Computed values

RbTi2Cl7 (space group P2_1/m) was studied in r2SCAN+U+rVV10 shifted to the HSE06 gap, where its direct optical absorption onset E_onset at 1 μm⁻¹ equals 2.78 eV, its calculated optical absorption onset relative to Eg equals 0.01 eV, its direct optical absorption onset E_onset at 10 μm⁻¹ equals 4.58 eV, its α_dir(589 nm) equals 0.00 per μm and its ideal solar cell efficiency η (thickness L = 0.5 μm, direct absorption) equals 4.0 %.
Sr2MgPt (space group Cmcm) was studied in r2SCAN meta-GGA, where its lightness (L*) equals 77, its a* coordinate in CIELAB color space equals 6, its b* (CIELAB color) equals 7 and its chroma (C*ab) equals 9.